Calculated properties

- PuB6 [Pm-3m, no. 221]: r²SCAN width of the hyperbolic range of photon energy 0.00 eV, chroma C* 5, lightness L* 63, redness a* 4, yellowness b* 3, least plasma energy over polarisations 0.93 eV
- CaBe2Ge2-type Pd2SrSb2: r²SCAN width of the hyperbolic range of photon energy 0.00 eV, chroma C* 36, lightness L* 76, redness a* 3, yellowness b* 36, least plasma energy over polarisations 2.57 eV
- CuThSi [P6_3/mmc, no. 194]: r2SCAN+rVV10 width of the hyperbolic range of photon energy 0.00 eV, chroma C* 4, lightness L* 75, redness a* 4, yellowness b* 1, least plasma energy over polarisations 3.25 eV
- Pt3SrP [P4/nmm, no. 129]: r²SCAN width of the hyperbolic range of photon energy 0.00 eV, chroma C* 4, lightness L* 79, redness a* -3, yellowness b* 2, least plasma energy over polarisations 3.46 eV